DFT results

crystal	symmetry	theory	result
CH₄N₅Cl	Cc	r2SCAN+rVV10	mean Bader charge (C) 1.81 e; mean Bader charge (H) 0.50 e; mean Bader charge (N) -0.61 e; mean Bader charge (Cl) -0.76 e
Sc4Pt3In	P4/mmm	r²SCAN	absorption of a small sphere in water (400 to 700 nm) 24 μm²/μm³; absorption of a small sphere in water (700 to 1350 nm) 7.6 μm²/μm³
Y₄PtIn₃	P4/mmm	r²SCAN	elastic constant (C11) 96.5 GPa; elastic constant (C12) 53.8 GPa; elastic constant (C13) 62.8 GPa; elastic constant (C33) 81.0 GPa; elastic constant (C44) 43.7 GPa; elastic constant (C66) 40.4 GPa
Zr₃Rh₂PtAl₃	P6̄2m	r²SCAN	states at the Fermi level per eV per atom of its element (Zr 4d) 0.58; states at the Fermi level per eV per atom of its element (Rh 4d) 0.37; states at the Fermi level per eV per atom of its element (Pt 5d) 0.17; states at the Fermi level per eV per atom of its element (Al 3p) 0.38
Mg₄PtAu₂	R3̄m	r²SCAN	elastic constant (C11) 136 GPa; elastic constant (C12) 65.8 GPa; elastic constant (C13) 52.1 GPa; elastic constant (C33) 133 GPa; elastic constant (C44) 42.2 GPa; elastic constant (C14) -4.3 GPa
Ag₂AuSn₂	P1̄	r²SCAN	states at the Fermi level per eV per atom of its element (Ag 4d) 0.054; states at the Fermi level per eV per atom of its element (Au 5d) 0.068; states at the Fermi level per eV per atom of its element (Sn 5s) 0.069; states at the Fermi level per eV per atom of its element (Sn 5p) 0.47
MoRu2	P63/mmc	r²SCAN	absorption of a small sphere in water (400 to 700 nm) 7.0 μm²/μm³; absorption of a small sphere in water (700 to 1350 nm) 2.0 μm²/μm³
ScTi₂Pd₂In₃	Amm2	r²SCAN	nearest neighbours (Sc–Pd) 2.74 Å; nearest neighbours (Ti–Pd) 2.74 Å; nearest neighbours (Pd–In) 2.83 Å
TiPd₃Au₄	Immm	r²SCAN	width of hyperbolic range 0.00 eV; mean interband ε2 from 800 to 2500 nm 38
Rb₃Dy₂HoS₆	C2/m	r2SCAN+rVV10	electron mass (along a) 0.48 m_e; electron mass (along b) 0.48 m_e; electron mass (normal to the ab plane) 0.66 m_e
Cu₃CrTe₃S	R3m	r²SCAN	log moment slope with log volume -0.37; hydrostatic bulk modulus 33.7 GPa
PuNiIr	Imma	r²SCAN	mean Bader basin volume (Pu) 18.3 Å³; mean Bader basin volume (Ni) 12.5 Å³; mean Bader basin volume (Ir) 18.9 Å³
Rb₃KAg₂Sb₂	Pm	r2SCAN+rVV10 shifted to the HSE06 gap	computed onset above band gap 0.50 eV; onset of direct absorption at 10 per μm 2.43 eV; direct absorption at 589 nm 0.52 per μm; efficiency of an ideal solar cell 0.5 μm thick by direct absorption 16.7 %
Ca₂ZnAl	P4/mmm	r²SCAN	width of hyperbolic range 0.00 eV; mean interband ε2 from 800 to 2500 nm 22
Zr2Fe2Ni5	C2/m	r²SCAN	bulk modulus 176 GPa
creedite (Ca₃Al₂(SO₄)(OH)₂F₈·2H₂O)	-	r²SCAN	elastic constant (C44) 39.0 GPa; elastic constant (C55) 35.3 GPa; elastic constant (C66) 19.2 GPa; elastic constant (C15) -13.9 GPa; elastic constant (C25) -0.8 GPa; elastic constant (C35) -9.2 GPa